r2SCAN+rVV10 gives Ag2PbSnS4 (silver lead tin sulfide) in I222 a net magnetic moment μ of 0.00 μB/atom.
PBEsol's harmonic phonons predicts that β-Mg3As2 in P-3m1 has a fixed-lattice zero-point renormalisation (ZPR) of the bandgap of -47 meV and a band gap renormalization at room temperature (fixed lattice) of -62 meV.
r2SCAN+rVV10 predicts that HgBeCrF4 (mercury beryllium chromium fluoride) in P4/n has a largest atom-resolved magnetic moment of 2.85 Bohr magnetons, a magnetization of 0.00 T and an E(lowest non-FM order) − E(FM) of -152 meV per magnetic atom.
r2SCAN predicts that pseudo-hollandite TlCr5S8 has a largest atom-resolved magnetic moment of 2.71 Bohr magnetons.
r2SCAN predicts that PdZnAs (palladium zinc arsenide) in P-62m has an E_f of -0.07 eV atom⁻¹.
r2SCAN predicts that Cu3Mn3O8 (copper manganese oxide) in R-3m has a volumetric mass density of 5.72 g/cc and a crystal binding energy relative to isolated atoms of 4.66 eV atom⁻¹.
r2SCAN gives Ta3NiB4H in Pmmm a modulus of rigidity (G) of 170 GPa and an elastic modulus (E) of 428 GPa.
PBEsol gives Li3Mo6N8 (lithium molybdenum nitride) in R-3m a cell volume per atom of 10.2 Å^3/atom.
HSE06 predicts that K2CeAg2S4 (potassium cerium silver sulfide) in C2/m has a computed minimum vertical gap between the valence and conduction bands of 1.65 eV.
PBE predicts that tetragonal SrHfO3 in I4/mcm has a cell volume per atom of 14.0 Å^3/atom.
HSE06 gives Y2Se2S in Pmmm an E_f of -2.19 eV atom⁻¹.
a learned potential, which relaxed it where DFT didn't gives RbLiTl3F5 (rubidium lithium thallium fluoride) in Imm2 a MLFF-relaxed volume of 19.02 Å^3/atom, a MLIP formation energy of the MLIP-relaxed structure of -2.154 eV atom⁻¹ and an energy above hull after MLIP-only relaxation of 87 meV atom⁻¹.
r2SCAN gives Li3Fe5O9 (lithium iron oxide) in P2_1 a computed energy gap of 2.19 eV.
HSE06 gives SnBr2 in Fm-3m a computed minimum vertical gap between the valence and conduction bands of 3.70 eV. Measurements on SnBr2 (Pnma) find a band gap of 3.4 eV.
r2SCAN+rVV10 predicts that LaCoI (lanthanum cobalt iodide) in P-3m1 has a cell volume per atom of 29.4 Å^3/atom.
PBE predicts that Sr2MnO4 in I4/mmm has a net magnetic moment μ of 0.00 μB/atom.
r2SCAN gives the Gd-Rh compound GdRh3 in P6_3/mmc (remark: the magnetic order is undecided) a largest atom-resolved magnetic moment of 7.07 Bohr magnetons, a magnetization of 1.18 T and an absolute value of the spin polarization at EF of 3 %.
r2SCAN predicts that PaMn2P2 in I4/mmm has a volumetric mass density of 8.79 g/cc, a crystal binding energy relative to isolated atoms of 4.76 eV atom⁻¹ and an electronic DOS g(EF) of 0.598 per eV per atom.
PBE gives TiReOsSi (titanium rhenium osmium silicide) in F-43m an E_f of -0.45 eV atom⁻¹.
r2SCAN+rVV10 gives RbSc2F7 (rubidium scandium fluoride) in I4/mmm a computed energy gap of 6.10 eV.
r2SCAN+U fit to orders, Monte Carlo predicts that NiPdF4 (nickel palladium fluoride) in I4_1md has a Néel point from a spin-model fit to magnetic orders of 110 K.
r2SCAN+U+rVV10 predicts that Rb2WBr6 (rubidium tungsten bromide) in P4/mnc has a maximum altermagnetic spin splitting of 0.04 eV and an E(lowest non-altermagnetic order) − E(lowest altermagnetic order) of 2.0 meV per magnetic atom.
r2SCAN gives the Y-Pd-Pb compound YPdPb in P-62m a volumetric mass density of 9.83 g/cc, a decomposition energy (negative if stable) of -63 meV atom⁻¹, a crystal binding energy relative to isolated atoms of 4.49 eV atom⁻¹ and an electronic DOS g(EF) of 0.37 per eV per atom.
r2SCAN+U gives Ra2VSi2O7Br in P4bm a cell volume per atom of 16.1 Å^3/atom.